the B_Al–Sc_Al defect pair at the (21-30) 180° domain wall in wurtzite AlN (an IDB* with a kink every 2½ cells, whose step moves those kinks, charge 0, defect at (0.333, 0.667, 0) and (-0.667, -0.333, 0) of the non-polar parent's cell, one defect per 82 Å² of wall) was studied in LDA on r2SCAN+rVV10 geometries (remark: not checked against measurements), where its overall migration barrier of the domain wall past the defect in the easier direction equals 1.216 eV, its overall migration barrier of the domain wall past the defect in the harder direction equals 1.216 eV and its intrinsic domain-wall motion barrier (no defect) for the same wall area equals 0.976 eV.
Within r2SCAN on HSE06 geometries, a Mg_In center in cubic In2O3 (charge +1, spin 1, on the In site with 6 O at a mean 2.19 Å, about C1 symmetry, nucleus: In with 6 O at 2.12 to 2.32 Å, 4.28 Å from the atom with the most spin) (remark: a lower, rearranged state exists; the isotropic part lacks core polarization) is found to have a ¹¹⁵In isotropic hyperfine constant of -73.8 MHz and a ¹¹⁵In anisotropic HF coupling A_aniso (A∥ = A_iso + 2A_aniso) of 1.96 MHz.
The reaction H* + H* → H2(g) (recombinative desorption) at neighbouring atoms of two dimers in one row (Si-H and Si-H) on otherwise clean silicon(001)-2×1 with one carbon atom bonded to the first atom as its dimer partner (2.36 nm² cell) was studied in transition-state theory on rev-vdW-DF2//r2SCAN+rVV10 (remark: r2SCAN+rVV10 missed its lab check on barriers), where its base-10 logarithm of the barrier-crossing rate constant in s⁻¹ at 400 °C equals -0.4, its base-10 logarithm of the barrier-crossing rate constant in s⁻¹ at 600 °C equals 2.8, its base-10 logarithm of the barrier-crossing rate constant in s⁻¹ at 800 °C equals 4.8 and its base-10 logarithm of the barrier-crossing rate constant in s⁻¹ at 1000 °C equals 6.1.
the gas-phase dissociative electron attachment e⁻ + BMe(OH2) → B(OH2) + CH3⁻ was studied in CCSD(T)//ωB97X-D3(BJ) (remark: not checked against measurements), where its minimum energy thermochemically required for the reaction at 0 K equals 3.86 eV.
a single Ag-for-W substitution 5.1 Å under the terminating Si plane of tetragonal WSi2(112) was studied in r2SCAN+rVV10 on rescaled rev-vdW-DF2 geometries (remark: the same calculation in rev-vdW-DF2 missed its lab check on pure metals), where its energy to replace one tungsten atom with silver using the elemental solids as reservoirs equals 3.58 eV.
The jump of one solute Nb atom into a neighboring W vacancy in W [Im-3m] (2.74 Å jump with fractional vector 0.5, 0.5, 0.5) was studied in GGA-PBEsol (remark: not checked against measurements), where its migration barrier equals 1.47 eV.
Within r2SCAN+rVV10//rev-vdW-DF2, MoOF4(ads) on Mo(111) (remark: the same calculation in rev-vdW-DF2 missed its lab check on binding energies; some starts fell apart, so it may be short-lived) is found to have a ΔG_ads (harmonic approximation, 200 °C, 10 Pa) of -4.04 eV, a ΔG_ads (harmonic approximation, 300 °C, 10 Pa) of -3.76 eV and a ΔG_ads (harmonic approximation, 400 °C, 10 Pa) of -3.49 eV.
the gas-phase abstraction TiCpCl3 + H → TiCpCl2 + HCl was studied in ωB97X-D3(BJ), where its entropy of activation at 298 K with respect to the free reactants (doublet channel, 1 bar standard state) equals -96.7 J/(mol K) and its ZPE correction to the doublet barrier height measured from the isolated reactants equals 2.2 kJ mol⁻¹.